AuAgPd6In4 [P3m1, No. 156], in the AuAgCu6In4 lattice | r²SCAN | density of states within about 0.4 eV of the Fermi energy: 0.320 states/eV per atom
CsH3Cu2S2O10 [C2/m, No. 12] | GGA-PBEsol | formation energy per atom: -1.27 eV/atom
Sn6Ge5Si [P3m1, No. 156] | HSE | density of states within about 0.4 eV of the Fermi energy: 0.103 states/eV per atom
MgPb3Sn2Se6 [P3m1], +1% uniaxial strain along [11-20] | HSE | calculated band gap: 0.34 eV
Tl3Na6SbAs2O12 [I222] | r²SCAN (remark: doubtful) | conduction-band effective mass: 1.51 m0
Al5P2BiSb2 [R3m] | SevenNet-0 (machine-learned potential) | volume per atom: 26.5 Å3/atom
Zr5NiZn4 [P4/mmm], +0.8% biaxial strain in the (001) plane | MACE-MPA-0 (machine-learned potential) | volume per atom: 18.2 Å3/atom
RaMgBiH [P3m1, No. 156] | HSE | conduction-band effective mass: 0.22 m0
VIrCoGa [F-43m, No. 216] | N12 | formation energy per atom: -0.47 eV/atom
CuAg2N [C2/m, No. 12] | r²SCAN | theoretical density: 8.909 g/cc | avg. NN distance r_NN: 2.121 Å | unit-cell parameter a: 5.059 Å | b-axis length: 9.157 Å | c lattice constant: 4.754 Å | ∠(a, c) of the conventional cell: 96.85 deg
C14H14I6Sn [Cc], at 3 GPa | B3PW91 | calculated band gap: 1.19 eV
LiYbMn2P2 [P-3m1, No. 164] | PET-OMat-S (machine-learned potential) (remark: not the ground state) | lowest ω_opt(Γ) (< 0 if imaginary): 137.3 cm⁻¹